DFT results

amorphous indium-gallium oxide (1:1 In:Ga), 15 O atoms (those within 4 Å of the defect) at an O vacancy holding one H (charge -1; as H on metal; the missing O was bonded to 3 In and 1 Ga; nearest metals In at 1.6 Å, Ga at 1.7 Å, In at 2.4 Å, In at 2.4 Å and Ga at 3.6 Å) | r²SCAN (remark: not checked against measurements; a learned potential made the glass; metals trap two of the electrons, and in HSE06 such forms are almost never as stable as charge +1; without the cell's charged background, about 0.2 eV higher per unit of positive charge) | average defect-induced change in the initial-state O 1s binding energy of the same atoms -0.01 eV
TiF₄* → TiF₃* + F* on Al-terminated Al₃Ti(110) with 17.1 Al/nm² preadsorbed, 1.4 nm² cell | rev-vdW-DF2 (remark: this method missed its lab check on clean surfaces' barriers; a structure isn't fully relaxed; DFT didn't follow the whole path) | activation energy from the adsorbed reactant 0.07 eV | saddle-point energy with respect to the gaseous reactant -0.33 eV
the reactant complex of the gas-phase ligand exchange TiH3Cl + AlH3 → TiH4 + AlH2Cl, singlet | PW6B95-D3(BJ)//ωB97X-D3(BJ) (remark: not checked against measurements) | enthalpy relative to the separated reactants at 298 K -190.7 kJ/mol
Al(CH3CH(CH2)CH3)2(EtCp) adsorbed on Al-terminated Ni2Al3(10-11) | optB88-vdW//rev-vdW-DF2 (remark: the same calculation in rev-vdW-DF2 missed its lab check; an adsorbate's ring lies on the surface, and has nearly left its metal) | adsorption energy E_ads (negative = bound) -2.29 eV | ΔEf (vs. Al(s), CH₄(g), H₂(g)) 9.53 eV